Calculated properties

HSE06 gives a neutral hafnium vacancy (site 1 of 3) in hafnium carbide Hf6C5 in R-3m, no. 166 (33-atom host supercell) an average DOS within approximately ±0.4 eV of the Fermi level of 0.259 states/eV per atom.